Simulation summary

Task: estimate the DFT (LDA) result for a (11-20) slab of Mg2SeTe [R3m, No. 160] (19.7 Å thick film).
Answer: ionization energy 5.84 eV

Q: What does DFT-HSE06 give for a (11-20) slab of Si5C3 [P3m1, No. 156] (6.3 Å thick film)?
A: The ionization energy is 4.80 eV.

Q: What does DFT-HSE06 give for a (1 1 0) slab of FrK2As [Fm-3m, No. 225] (5.9 Å thick film)?
A: The ionization energy is 1.99 eV.

Task: estimate the DFT (LDA) result for a (1 0 0) slab of PbClI [P4/nmm, No. 129] (11.8 Å thick film).
Answer: ionization energy 6.61 eV